Simulation summary

compound	space group	system	functional	result
TiWAl10	P312	+1% biaxial strain in the (0001) plane	rVV10	average DOS within approximately ±0.4 eV of the Fermi level 0.513 states/eV per atom
monoclinic Zr₂MnSi₂	C2/m	-	MACE-MPA-0 (machine-learned potential)	Hill-averaged shear modulus GH 82.69 GPa; E_Hill 205.0 GPa; polycrystalline Poisson's ratio ν (Hill average) 0.240; polycrystalline longitudinal elastic wave velocity vl 6.395 km s⁻¹; polycrystalline transverse sound velocity 3.741 km s⁻¹; Debye temperature from elastic constants 485.1 K